First-principles data

## H at an interstitial site in amorphous In-Ga-Zn oxide (In:Ga:Zn = 1:1:2 at. ratio), realization no. 2 of the 162-atom cell
HISS + transition-state theory with r2SCAN prefactors results
remark: a learned potential made the glass; the activation energy is too high, to judge by measurements
base-10 logarithm of the defect diffusivity in cm²/s at 100 °C in the +1 charge state: -18.3
base-10 logarithm of the defect diffusivity in cm²/s at 200 °C in the +1 charge state: -14.9
base-10 logarithm of the defect diffusivity in cm²/s at 300 °C in the +1 charge state: -12.7
base-10 logarithm of the defect diffusivity in cm²/s at 400 °C in the +1 charge state: -11.2

## interstitial hydrogen in amorphous indium gallium oxide (In:Ga = 2:1), realization no. 5 of the 180-atom cell
HISS + transition-state theory with r2SCAN prefactors results
remark: a learned potential made the glass; the activation energy is too high, to judge by measurements; the highest saddle's energy is only estimated
base-10 logarithm of the defect diffusivity in cm²/s at 100 °C in the +1 charge state: -18.3
base-10 logarithm of the defect diffusivity in cm²/s at 200 °C in the +1 charge state: -14.5
base-10 logarithm of the defect diffusivity in cm²/s at 300 °C in the +1 charge state: -12.1
base-10 logarithm of the defect diffusivity in cm²/s at 400 °C in the +1 charge state: -10.4

## interstitial H in amorphous InGaZnO4 of low density (5.24 g/cm³), 168-atom sample no. 7
HISS + transition-state theory with r2SCAN prefactors results
remark: a learned potential made the glass; the activation energy is too high, to judge by measurements
base-10 logarithm of the defect diffusivity in cm²/s at 100 °C in the +1 charge state: -20.6
base-10 logarithm of the defect diffusivity in cm²/s at 200 °C in the +1 charge state: -16.3
base-10 logarithm of the defect diffusivity in cm²/s at 300 °C in the +1 charge state: -13.5
base-10 logarithm of the defect diffusivity in cm²/s at 400 °C in the +1 charge state: -11.5

## interstitial hydrogen in amorphous indium zinc oxide (In:Zn = 1:3), realization no. 1 of the 153-atom cell
HISS + transition-state theory with r2SCAN prefactors results
remark: a learned potential made the glass; the activation energy is too high, to judge by measurements
base-10 logarithm of the defect diffusivity in cm²/s at 100 °C in the +1 charge state: -17.1
base-10 logarithm of the defect diffusivity in cm²/s at 200 °C in the +1 charge state: -13.7
base-10 logarithm of the defect diffusivity in cm²/s at 300 °C in the +1 charge state: -11.6
base-10 logarithm of the defect diffusivity in cm²/s at 400 °C in the +1 charge state: -10.1